We ran r2SCAN+rVV10 on MoF6 adsorbed on bare W(110) surface (1.13 nm² cell) and found that its nearest-neighbour distance from the molecule's F to surface W is 2.05 Å, its nearest-neighbour distance from the molecule's Mo to surface W is 3.19 Å, its maximum fractional increase in the molecule's Mo-F bond length upon adsorption is 15 % and its net Bader charge of the adsorbed molecule is -1.70 e.